First-principles data

GGA-PBE predicts that a (110) film of Li (about 7 Å thick, with Ag for the outermost Li) has an average DOS within approximately ±0.2 eV of the Fermi level of 0.334 states/eV per atom.
r²SCAN gives rock-salt RbH [Fm-3m] (remark: doubtful: it includes the strain energy of another functional's geometry) a heat of formation of -0.3 eV per atom. Measurements on it find a formation enthalpy of -12 kcal/mol (rock-salt, 298 K).
GGA-PBEsol predicts that the (110) surface of ZrSi2 [Fddd] (8.8 Å film) (remark: doubtful: it includes the strain energy of another functional's geometry) has a surface formation energy of 2.3 J/m².
r2SCAN+rVV10 predicts that MgS (10$\bar{1}$0) [P6$_{3}$mc] (3.5 Å film) has an E$_{vac}$ − E$_{CBM}$ of 3.4 eV.
GGA-PBE predicts that NaLi$_{2}$Ga$_{3}$S$_{3}$Se$_{3}$ [P31m] has a G$_{Hill}$ of 21.88 GPa, a modulus of elasticity (Hill average) of 57.18 GPa, a frequency of the highest optical mode at Γ in the computed cell of 311.3 cm⁻¹, a formation energy referenced to the P3m1 phases of LiGaSSe and NaGaSSe of 11.95 meV per atom, a Hill-averaged Poisson ratio of 0.307 and an aggregate compressional wave velocity V$_{P}$ of 4.338 km s⁻¹.
r²SCAN gives the (100) surface of NiCu4 [C2/m] (7.1 Å film) (remark: doubtful: it includes the strain energy of another functional's geometry) a surface formation energy of 1.9 J/m².
MACE-MPA-0+D3(BJ) (machine-learned potential) gives ScIn$_{2}$Cu$_{3}$O$_{6}$ [C2/m] a B$_{0}$ of 127 GPa.
GGA-PBE predicts that CdMnTe$_{2}$ [Pmn2$_{1}$] (remark: not the ground state) has a B$_{0}$ of 39 GPa. Experimentally, Cd0.5Mn0.5Te (alloy, zincblende, F-43m) has a bulk modulus of 40 GPa (ultrasonic).
r²SCAN predicts that the point defect Y$_{\mathrm{Zr}}$ (site 2 of 2) in HfZr$_{3}$O$_{8}$ [Pmm2] (1 in 6) has a length of lattice vector a of 3.640 Å, a b of 7.259 Å, a c-axis lattice parameter of 5.214 Å, an average distance from the dopant site to its 4 nearest neighbors of 2.264 Å and a relative variation of the volume per atom of 2.379 %.
MACE-MPA-0 (machine-learned potential) gives the neutral point defect V$_{\mathrm{Cl}}$ (site 1 of 3) in Cs$_{5}$RbCl$_{6}$ [P$\bar{3}$m1] (36-atom cell, from the pure elements) a defect formation energy of 4.1 eV.
PET-OMAD-S (machine-learned potential) predicts that ZrN (10$\bar{1}$0) [P6$_{3}$/mmc] (5.5 Å film) has a surface formation energy of 1.7 J/m².
r2SCAN+D3(BJ) predicts that the point defect I$_{\mathrm{Te}}$ (site 3 of 3) in SbTe [P$\bar{3}$m1] (1 in 18) has a computed energy gap between occupied and unoccupied states of 0.000 eV.
GGA-PBE predicts that the point defect Fe$_{\mathrm{Si}}$ in YScSi$_{2}$O$_{7}$ [C2] (1 in 6) (remark: doubtful) has a substitution energy of 6.0 eV.
GGA-PBEsol predicts that SnGe$_{3}$Te$_{4}$ (0 1 0) [Cm] (6.3 Å film) has an E$_{vac}$ − E$_{VBM}$ of 4.7 eV.
GGA-PBEsol predicts that Sc$_{2}$Ni$_{2}$SnTe [R3m] has a mean atomic volume of 18 Å³ per atom.
LDA gives the point defect Zn$_{\mathrm{Mg}}$ (site 3 of 3) in LiMg$_{7}$ [P$\bar{6}$m2] (under +0.5% of biaxial strain in the (0001) plane, 1 in 21) (remark: doubtful: it includes the strain energy of another functional's geometry) a substitution energy of 0.1 eV.
GGA-PBEsol predicts that Al$_{3}$P$_{2}$As (11$\bar{2}$0) [P3m1] (5.9 Å film) has a surface formation energy of 1.0 J/m².
HSEsol gives the (11-20) surface of AgCuCl2 [P3m1] (3.9 Å film) a computed energy band gap of 3.0 eV.
r²SCAN predicts that the point defect Hf$_{\mathrm{Zr}}$ (site 2 of 3) in Zr$_{10}$AlGaSn$_{6}$ [P$\bar{3}$1m] (10% Hf) has an average DOS within approximately ±0.4 eV of the Fermi level of 0.567 states/eV per atom.
GGA-PBE predicts that TaSiC$_{2}$ [P$\bar{4}$m2] (remark: doubtful: the cell and its end members may not have kept one structure) has a formation energy referenced to the F$\bar{4}$3m phases of SiC and TaC of 377.4 meV per atom.
SevenNet-l3i5 (machine-learned potential) gives Sn$_{2}$Ge$_{4}$Se$_{3}$Te$_{3}$ (0 1 0) [Cm] (12.5 Å film) a surface formation energy of 0.2 J/m².
EAM (force field) predicts that CoCu$_{2}$ [P$\bar{3}$m1] (remark: without LO-TO splitting) has a highest-frequency Γ mode without LO–TO splitting of 255 cm⁻¹.
PBE+D3(BJ) predicts that a sheet of WMoS$_{4}$ [Pm] (1 layer) has an E$_{vac}$ − E$_{VBM}$ of 5.8 eV.
AM05 predicts that Co$_{4}$HfZrSi$_{4}$ [P4/mmm] has an average DOS within approximately ±0.4 eV of the Fermi level of 0.543 states/eV per atom.